When Sb on Ta's site in amorphous Ta50C25N25 (mean over sites) is calculated with PBEsol on r2SCAN geometries (remark: not checked against measurements; a learned potential made the glass), the substitution energy (against bulk Sb and bulk Ta) is 3.96 eV.
We ran r2SCAN on r2SCAN+rVV10 geometries on an Al atom (bonded to 3 C, and to N of the surface) of intact adsorbed AlMe3 on non-crystalline Si3N4 with 4.3 F and 4.3 NH terminations per nm² (adsorbed at an areal density of 0.86/nm²) (remark: one small patch, and a learned potential made the glass; the surface is metastable, as it has a lower form) and found that its Bader charge of Al (ground state) is 2.30 e, its Bader charge of Al (with the core hole, counting its charge) is 2.37 e and its adsorbate's gain of Bader electrons with the core hole (which overstates the charge transfer) is 0.17.
We ran PBEsol ΔSCF on r2SCAN+rVV10 geometries on a Zr atom (bonded to 3 N and 5 C, and to F of the surface) of intact adsorbed ZrCp(NMe2)3 on F-terminated m-HfO2(-111) (18.3 F nm⁻²) (adsorbed at an areal density of 0.76/nm²) (remark: not checked against measurements; the surface is metastable, as it has a lower form; partly dissociated, with a bond stretched by over 18%; a bond of the surface opens; less sure for a transition metal in a compound) and found that its core-level Zr 3d5/2 binding-energy shift (relative to Zr bonded to 3 N and 5 C in gaseous ZrCp(NMe2)3) is 1.94 eV.
We ran LDA on Eu:HfO2 in the antipolar Pbca phase, 18.8 cation% Eu, with compensating V_O on 4.69% of O sites (cell and ions relaxed to zero stress, single Hf26Eu6O61 SQS cell) (remark: not checked against measurements; a more distorted form of the stress-free antipolar phase is lower) and found that its shortest edge of the pseudocubic cell is 5.061 Å, its middle edge of the pseudocubic cell is 5.089 Å and its longest edge of the pseudocubic cell is 5.180 Å.
When CdTe (F-43m) with Na on 6.25% of the Cd sites (9.0×10²⁰ cm⁻³) (periodic array of neutral dopants, at the undoped r2SCAN+rVV10 lattice, no spin-orbit coupling) is calculated with TASK on r2SCAN geometries (remark: not checked against measurements), the dopant scattering potential for holes (rms matrix element times cell volume, between states 0.68 Å⁻¹ apart and 0.19 eV from the band edge) is 46 eV Å³.
We ran ωB97M-V/SMD//B3LYP-D4 on the oxidation of the Ge–H bond in the Ge cluster model Ge(GeH3)3-H by H2SO5 in aqueous solution (1 mol dm⁻³ preassociated etchant, 3 further water molecules treated explicitly, oxidation in one elementary step) (remark: this method missed its lab check; B3LYP-D4 and ωB97M-V disagree, so the saddle may be misplaced; probably too high, as this functional overestimates saddles with a long O-O bond; ωB97M-V's barriers for Ge and SiGe are far above those from measured etch rates) and found that its Gibbs energy barrier at 25 °C (largest rise from the reactants or any minimum reached first) is 114.9 kJ/mol and its log10 of the Eyring rate per bond in s⁻¹ (25 °C, 1 mol/L of preassociated etchant) is -7.3.
We ran HISS on interstitial oxygen near the interface between SiO2 and Si(110) (interface 2, 1.2 Å deep in Si, 2 bonded Si neighbours when charged 0, 2 when charged -2) (remark: one site in one model; a metastable level in HSE06; its rebonding leaves an atom further out short of a bond; a charge may be bound only by the small cell; the same calculation in HSE06 missed its lab check) and found that its transition level above valence band of Si (-1/-2) is 1.31 eV.
When an O atom (neighbours Ga at 1.80 Å (which has 4 O), Ga at 1.83 Å (4 O), Zn at 2.22 Å (5 O); 3.14 Å from the defect) at an O vacancy holding one H (charge +1; as H on metal; the missing O was bonded to 3 Ga; nearest metals Ga at 1.8 Å, Ga at 1.9 Å, Ga at 2.8 Å, Ga at 3.5 Å and Ga at 3.7 Å) in Ga-Zn-O in the amorphous phase (Ga:Zn at. ratio 2:1) is calculated with HSE06 ΔSCF on r2SCAN geometries (remark: not checked against measurements; a learned potential made the glass; includes a lasting rearrangement of the glass; without the cell's charged background, about 0.2 eV higher per unit of positive charge), the core-level O 1s binding-energy shift (relative to its element's mean in the defect-free film) is -0.24 eV.
When Mo(CO)6 adsorbed on Si-terminated tetragonal MoSi2(112) precovered with 3.6 N(CH3)2 per nm² (1.65 nm² cell) is calculated with RPBE//rev-vdW-DF2 (remark: the same calculation in rev-vdW-DF2 missed its lab check on clean surfaces), the adsorption energy (negative if bound) is 0.29 eV.
When Sn at the (20-21)[1-210] symmetric tilt grain boundary in hcp Ru (substituting for Ru, 4.18 solute atoms per nm²) is calculated with PBEsol + Landauer transport (remark: the same calculation in r2SCAN missed its lab check on pure metals' clean boundaries; may not be converged), the specific resistance added to the clean boundary's is 0.316 fΩ m², the specific resistance is 0.788 fΩ m², the mean electron reflection probability is 54.1 % and the Landauer conductance per area is 0.6862 ×10¹⁵ S/m².
When the Si_Ga–Mn_Ga center in wurtzite GaN (charge +1, Cs symmetry, local vibrational mode: the 2nd highest of 8) is calculated with PBEsol at r2SCAN's lattice (remark: may lie within the host's longitudinal optical band), the harmonic wavenumber is 762 cm-1.
When N2* → 2 N* on the Al-terminated (100) surface of NiAl is calculated with harmonic transition-state theory on rev-vdW-DF2 (remark: this method missed its lab check on barriers), the log10 of the forward rate constant in s⁻¹ (200 °C) is 3.9, the log10 of the forward rate constant in s⁻¹ (300 °C) is 5.5, the log10 of the forward rate constant in s⁻¹ (400 °C) is 6.6, the log10 of the backward rate constant in s⁻¹ (300 °C, per site at unit coverages) is -12.7 and the log10 of the reaction probability per collision from the gas (300 °C) is -2.6.
We ran HSE06 on r2SCAN+rVV10 geometries on Te-substituted 2H-WS2 (P63/mmc, 2.08% of S replaced, N_Te = 7.7×10²⁰ cm⁻³) (layered bulk, neutral dopants in a periodic supercell, undoped r2SCAN+rVV10 lattice parameters, without SOC) (remark: not checked against measurements) and found that its band velocity relative to the undoped band's (corrected for the array's band folding, conduction band, at the level that one electron per dopant would reach) is 1.02, its spectral weight kept by the unfolded band (conduction band, at the level that one electron per dopant would reach) is 97 %, its share of the band on Te (conduction band, at the level that one electron per dopant would reach) is 1.3 % and its share of the band on the replaced atom before doping (conduction band, at the level that one electron per dopant would reach) is 0.5 %.
We ran r2SCAN ΔSCF on r2SCAN+rVV10 geometries on an I atom (bonded to 3 Co of the surface) of reacted HI (split into I (on Co) and H (on Co)) on pristine cobalt (0001) substrate (adsorbed at an areal density of 1.19/nm²) (remark: its lab check passed, but had no case like this; other products may be lower) and found that its core-level I 3d5/2 binding energy (from the Fermi level, calibrated to one measured line) is 619.59 eV.
When an O atom (neighbours Ga at 1.87 Å (which has 4 O), Zn at 1.96 Å (4 O), Zn at 2.02 Å (4 O), Zn at 2.07 Å (4 O)) in low-density a-InGaZnO4 model with ρ = 5.53 g·cm⁻³ (defect-free, melt-quenched sample 7, broadened by 1 eV, energy scale aligned to the experimental peak of ZnO) is calculated with r2SCAN with half a core hole (remark: not checked against measurements; a learned potential made the glass), the peak cross-section of the O K-edge absorption (1st of 2 peaks) is 1.30 Mb and the peak cross-section of the O K-edge absorption (2nd of 2 peaks) is 0.48 Mb.
We ran rev-vdW-DF2 on the reaction Ni(Me-amd)2* → Ni(CH3NC(CH3)NCH2)(Me-amd)* + H* on Ni/Si-terminated NiSi(111) precovered with 3.9 I per nm² (1.54 nm² cell, Me-amd: N,N'-dimethylacetamidinate) (remark: this method missed its lab check on clean surfaces' barriers; the barrier may be far too high, as the path may not begin at the reactant's lowest pose; the layer rearranges into a higher form than its reference, and a lower one may exist) and found that its energy of the transition state relative to the gas-phase reactant is -2.35 eV and its energy of the transition state less that on the clean surface, both relative to the gas is 1.12 eV.
We ran r2SCAN+rVV10//rev-vdW-DF2 on the sublimation 1/2 Ga2(CH2SiMe3)4(dmae)2(s) → GaC12H32NOSi2(g) (CH2SiMe3 has SMILES C[Si](C)(C)[CH2-]) (hypothetical C2/c molecular crystal with 2 formula units in the primitive cell, packing taken from the In analog) (remark: the same calculation in rev-vdW-DF2 missed its lab check on differences between like compounds) and found that its static sublimation energy (no vibrations) is 130.3 kJ/mol and its sublimation enthalpy at 298 K (estimated as the static energy minus 2RT) is 125.4 kJ/mol.
We ran optB88-vdW//rev-vdW-DF2 on the reaction Mo((CH3)3CN)2(N(CH3)2)2* → Mo((CH3)3CN)2(CH3NCH2)(N(CH3)2)* + H* on Mo(110) precovered with 14.3 Si per nm² (1.75 nm² cell) (remark: the same calculation in rev-vdW-DF2 missed its lab check on clean surfaces' barriers; an adsorbed state may be short-lived) and found that its activation barrier from the adsorbed reactant is 1.83 eV.
When a Si atom (in SiH3; bonded to 3 H, and to Si of the surface) of the adsorbed product of the step Si-H* + SiH3(NiPr2) → Si-SiH3* + HNiPr2 on Si(110):H with a single H on every topmost Si atom (adsorbed at an areal density of 0.80/nm²) is calculated with r2SCAN ΔSCF on r2SCAN+rVV10 geometries (remark: its lab check passed, but had no case like this; the product may have lower forms), the core-level Si 2p3/2 binding energy (from the vacuum level of the adsorbate-free surface, calibrated to one measured line) is 104.73 eV, the core-level Si 2p3/2 binding-energy shift (relative to the substrate's own line) is 0.85 eV, the initial-state part of the Si 2p3/2 shift (relative to the substrate's own line) is -0.23 eV and the final-state (screening) part of the Si 2p3/2 shift (relative to the substrate's own line) is 1.08 eV.
We ran LAK on r2SCAN geometries on an In atom (bonded to 5 O; 2.83 Å from the defect) at an O vacancy holding one H (charge +1; as H on metal; the missing O was bonded to 3 In; nearest metals In at 2.2 Å, In at 2.5 Å, In at 2.6 Å, In at 2.8 Å and Ga at 3.0 Å) in In-Ga-O in the amorphous phase (In:Ga at. ratio 3:1) (remark: such values missed their lab check, which had only other elements; a learned potential made the glass) and found that its quadrupole coupling C_Q of ¹¹⁵In is 199 MHz.
We ran binary-encounter-Bethe (BEB) theory on G0W0 levels//ωB97X-D3(BJ) on gaseous CH2Cl2 (name: dichloromethane) (remark: not checked against measurements) and found that its total electron-impact ionization cross section at 100 eV is 9.13 Å², its total electron-impact ionization cross section at 200 eV is 7.07 Å², its total electron-impact ionization cross section at 500 eV is 4.06 Å² and its total electron-impact ionization cross section at 1000 eV is 2.43 Å².
When an O atom (bonded to 1 In and 3 Zn; 3.02 Å from the defect) at an O vacancy holding one H (charge -1; as H on metal; the missing O was bonded to 1 In, 1 Ga and 2 Zn; nearest metals In at 2.0 Å, Zn at 2.0 Å, Zn at 2.1 Å, Ga at 2.2 Å and Zn at 3.4 Å) in amorphous indium gallium zinc oxide with an atomic ratio of In:Ga:Zn = 1:1:2 is calculated with HSE06 on r2SCAN geometries (remark: such values missed their lab check; a learned potential made the glass; metals trap two of the electrons, and in HSE06 such forms are almost never as stable as charge +1), the quadrupole coupling C_Q of ¹⁷O is 4.25 MHz.
When the Au_i defect in beta-SiC is calculated with HSE06 (remark: a lower state may be missing; the guest may have taken a host atom's site; this method missed its lab check), the highest stable charge is 2 e.
When a shorted capacitor of polar (Pca21) HfO2 (001) between N-ended NbN(111) electrodes (8 cation planes thick, rock-salt NbN strained to fit the film, abrupt single-domain model, polarization counted from cubic fluorite) is calculated with PBEsol on r2SCAN+rVV10 geometries (remark: the same calculation in HSE06 missed its lab check; an electrode reconstructed), the hole barrier (interface that the polarization points toward) is 0.51 eV.